First-principles data

compound & space group & case & functional & remark & result \\
\hline
gas-phase dissociative electron attachment e⁻ + HiPr-fmd → (CH3)2CHNHCHNC(CH3)2⁻ + H & - & parent molecule: N,N'-diisopropylformamidine & PBE0-D3(BJ)//ωB97X-D3(BJ) & not checked against measurements & thermodynamic energy threshold E_thr at 0 K 3.41 eV \\
gas-phase reaction Al(iPr-amd)I2 → Al(iPr-amd)I + I & - & iPr-amd: N,N'-diisopropylacetamidinate & r2SCAN+rVV10//PBE0-D3(BJ) & not checked against measurements & enthalpy of reaction at 298 K 352.1 kJ/mol \\
D019 ZrNi3 & P63/mmc & r2SCAN structure & r2SCAN + spin-orbit coupling + Boltzmann transport with a constant mean free path & the same calculation in r2SCAN missed its lab check; so anisotropic that a polycrystal's value can lie far from the mean & apparent charge-carrier density from the modulus of the mean Hall constant at 295 K 4.15 ×10²² cm⁻³; Hall mobility at 295 K divided by the mean free path in nm 0.473 cm² V⁻¹ s⁻¹ \\
WS2 multilayer consisting of 3 layers in AbA-CaC-AcA registry & - & sites lettered from the bottom, anions in capitals & optB86b-vdW & not checked against measurements & VBM relative to the vacuum level above -5.394 eV; E_CBM − E_vac (top side) -4.162 eV \\
ZnO & - & carbon atom occupying a zinc lattice site, charge +2, C relaxed off the site & r2SCAN & - & off-center displacement of C 0.64 angstrom \\
HfBe2 & P6/mmm & r2SCAN structure & r2SCAN + spin-orbit coupling + Boltzmann transport with a constant relaxation time & the same calculation in r2SCAN missed its lab check on Hall coefficients for a constant mean free path; the lattice has imaginary phonons at 295 K in one or more functionals & ordinary RH (B ∥ a, B → 0, 295 K) 0.849 ×10⁻¹⁰ m³/C; ordinary weak-field Hall coefficient at 295 K with the field along the c axis (negative for electron-like carriers) 3.53 ×10⁻¹⁰ m³/C; orientation-averaged normal Hall coefficient at 295 K (low field, negative for n-type conduction) 1.74 ×10⁻¹⁰ m³/C \\
Ni at the Mo(001)/TiN(001) coincidence interface & - & substituting on the most open Mo site, one solute atom per 0.79 nm², matched at 8:9 surface cells, rotated by 45°, TiN strained by -0.7% and -0.7% & r2SCAN & not checked against measurements; an idealized interface, with no sites tried inside the TiN & segregation energy ΔE_seg from a bulk Mo substitutional site (negative if bound) 0.15 eV \\
amorphous Ru65O35 & - & melt-quenched & r2SCAN on PBEsol geometries & not fully relaxed; a learned potential made the glass & density of states at the Fermi energy N(EF) 0.73 states/(eV atom) \\
α-cristobalite SiO2(101) terminated by 4.9 non-geminal single silanol groups per nm² & - & reaction O-Hf(C5H5)(NMe2)2* → O-HfH(C5H5)(NMe2)* + MeN=CH2 (β-hydride elimination; following O-H* + HfCp(NMe2)3 → O-Hf(C5H5)(NMe2)2* + HNMe2; the grafted Hf is bonded to one O of the surface), 1.63 nm² cell & transition-state theory on rev-vdW-DF2//r2SCAN+rVV10 & not checked against measurements; a lower path may exist; the products lie above the transition state & common logarithm of the reaction rate constant over the barrier (s⁻¹) at T = 100 °C -12.5; common logarithm of the reaction rate constant over the barrier (s⁻¹) at T = 200 °C -7.1; common logarithm of the reaction rate constant over the barrier (s⁻¹) at T = 300 °C -3.6; common logarithm of the reaction rate constant over the barrier (s⁻¹) at T = 400 °C -1.2 \\
reaction 4 Al3Ti(s) + TiCpCl3(g) → 5 TiC(s) + 11 Al(s) + 1/2 [AlCl3]2(g) + 5/2 H2(g) & - & - & r2SCAN+rVV10//rev-vdW-DF2 & this method missed its lab check, putting depositions too far uphill & electronic energy of reaction -2.78 eV; thermodynamic driving force as ΔG of reaction at 200 °C, each gas at 1 bar -4.62 eV; thermodynamic driving force as ΔG of reaction at 300 °C, each gas at 1 bar -4.87 eV; thermodynamic driving force as ΔG of reaction at 400 °C, each gas at 1 bar -5.12 eV \\
silicon (100) surface, 2×1 dimer reconstruction, with one chlorine atom on each dimer atom & - & reaction AsH3 → AsH2* + H* (opening one of the surface's Si-Si bonds), 1.18 nm² cell, gas at 10 Pa & transition-state theory on r2SCAN+rVV10 & this method missed its lab check on sticking probabilities; with estimated vibrations & log10(ν / s⁻¹) of the reaction out of the adsorbed state at 250 °C 10.6; log10 of the forward rate constant from the adsorbed state (s⁻¹) at 250 °C -8.2 \\
Ca + V system (two neutral atoms in free space) & - & lowest electronic state found, spin-unrestricted & scalar-relativistic CCSD(T) & unlike r2SCAN's & net number of unpaired electrons at 1.3 Å 1 \\